[DFT-HSE06] intermetallic Sc3Ru2In3 (space group P-62m), cadmium-for-indium substitution, 1 in 9: average DOS within approximately ±0.4 eV of the Fermi level = 0.506 states/eV per atom